DFT results

Bi₂STeSe (P2/m); MVS; reciprocal of the direction-averaged inverse hole effective mass: 0.251 m_e
LuLaN₂ (R3̄m); r2SCAN; reciprocal of the direction-averaged inverse hole effective mass: 0.457 m_e
Ba₄Tl₃InBi₄ (Cm); r2SCAN+D4; reciprocal of the direction-averaged inverse hole effective mass: 0.403 m_e
MgZn₇S₄O₄ (Cm); r2SCAN (remark: doubtful); reciprocal of the direction-averaged inverse hole effective mass: 0.570 m_e
BeCu₂GeTeSe₃ (P1); r2SCAN+D3(BJ); reciprocal of the direction-averaged inverse hole effective mass: 0.230 m_e; enthalpy of mixing ΔH_mix from the I4̄ end members BeCu₂GeTe₄ and BeCu₂GeSe₄: 15.07 meV atom⁻¹
Cd₄SSe₂Te (P3m1); mBJ; reciprocal of the direction-averaged inverse hole effective mass: 0.445 m_e
MgCdZn₂O₄ (P4̄2m); r2SCAN+D4; reciprocal of the direction-averaged inverse hole effective mass: 0.659 m_e
Al₂Si₂O₇ (C2/m); r2SCAN+D4 (remark: doubtful); reciprocal of the direction-averaged inverse hole effective mass: 1.966 m_e
SnGe₃Se₃Te (Pm); rVV10; reciprocal of the direction-averaged inverse hole effective mass: 0.398 m_e; arithmetic mean of the Voigt and Reuss shear moduli: 14.84 GPa; Hill-averaged Young's modulus: 37.47 GPa; Poisson's ratio from the Hill-averaged bulk and shear moduli: 0.262
KAgNaIrH₆ (F4̄3m); PBEsol (remark: doubtful); reciprocal of the direction-averaged inverse hole effective mass: 1.736 m_e
Cd₅S₂SeTe₂ (I4̄m2); r2SCAN; reciprocal of the direction-averaged inverse hole effective mass: 0.276 m_e
GaAsO₃ (R3m); r2SCAN+D3(BJ)-ATM; reciprocal of the direction-averaged inverse hole effective mass: 1.604 m_e
Mg3PI3 (Pm); PBEsol+D3(BJ) (remark: doubtful); reciprocal of the direction-averaged inverse hole effective mass: 0.622 m_e
Lu2MoO6 (I-42m); vdW-DF-cx; reciprocal of the direction-averaged inverse hole effective mass: 2.268 m_e
NaCa₂PO (P4/mmm); SOGGA; reciprocal of the direction-averaged inverse hole effective mass: 0.216 m_e; arithmetic mean of the Voigt and Reuss shear moduli: 51.07 GPa; Hill-averaged Young's modulus: 121.9 GPa; elastic constant C11: 148.1 GPa; elastic constant C12: 39.52 GPa
Li2CdSnTe3Se (Cm); TASK (remark: doubtful); reciprocal of the direction-averaged inverse hole effective mass: 0.520 m_e
Li₂RbPS₄ (I4̄2m); r2SCAN+SOC; reciprocal of the direction-averaged inverse hole effective mass: 1.832 m_e
Rb3AgMg4Sb4 (I4mm); HISS; reciprocal of the direction-averaged inverse hole effective mass: 0.293 m_e
Ag₂GaBS₄ (I4̄); mBEEF; reciprocal of the direction-averaged inverse hole effective mass: 0.915 m_e
TiHf₂S₄Se₂ (P3̄m1); vdW-DF-cx (remark: doubtful: the gap is so narrow that the bands may be inverted); reciprocal of the direction-averaged inverse hole effective mass: 0.293 m_e
CaY₂TiO₆ (R3); AM05 (remark: doubtful); reciprocal of the direction-averaged inverse hole effective mass: 2.363 m_e
LaGaOSeS (P2₁/m); LDA (remark: doubtful); reciprocal of the direction-averaged inverse hole effective mass: 0.499 m_e
B2NP (P-4m2); GFN1-xTB (tight binding); reciprocal of the direction-averaged inverse hole effective mass: 0.439 m_e; arithmetic mean of the Voigt and Reuss shear moduli: 191.6 GPa; Hill-averaged Young's modulus: 454.6 GPa; elastic constant C11: 524.6 GPa; elastic constant C12: 59.19 GPa
BaSrLu₂Se₆ (Cm); PBEsol (remark: doubtful); reciprocal of the direction-averaged inverse hole effective mass: 0.615 m_e
Li₂YBiTe₄ (P2/m); r2SCAN; reciprocal of the direction-averaged inverse hole effective mass: 0.292 m_e
Ga₂TaNbO₈ (P2); HSE06 (remark: doubtful); reciprocal of the direction-averaged inverse hole effective mass: 1.461 m_e
Rb₂CdGeSe₄ (I4̄2m); PBEsol; reciprocal of the direction-averaged inverse hole effective mass: 0.597 m_e; arithmetic mean of the Voigt and Reuss shear moduli: 10.96 GPa; Hill-averaged Young's modulus: 28.23 GPa; elastic constant C11: 38.21 GPa; elastic constant C12: 11.72 GPa
Ba3SrHf2S8 (C2); r2SCAN (remark: doubtful); reciprocal of the direction-averaged inverse hole effective mass: 1.859 m_e
Ca₃Hf₂O₇ (I4/mmm); r2SCAN; reciprocal of the direction-averaged inverse hole effective mass: 1.404 m_e
Ba₂SrPbTe₂S₂ (P2/m); AM05 (remark: doubtful); reciprocal of the direction-averaged inverse hole effective mass: 0.540 m_e
TiSe2Br2 (C2/m); vdW-DF-C09; reciprocal of the direction-averaged inverse hole effective mass: 1.468 m_e
Ca₃In₃S₃I₂Cl (Cm); rVV10; reciprocal of the direction-averaged inverse hole effective mass: 0.511 m_e; arithmetic mean of the Voigt and Reuss shear moduli: 11.53 GPa; Hill-averaged Young's modulus: 29.61 GPa; highest Γ-point phonon frequency of the simulation cell: 243.9 cm-1; enthalpy of mixing ΔH_mix from the R3m end members CaInSCl and CaInSI: 2.818 meV atom⁻¹; Poisson's ratio from the Hill-averaged bulk and shear moduli: 0.284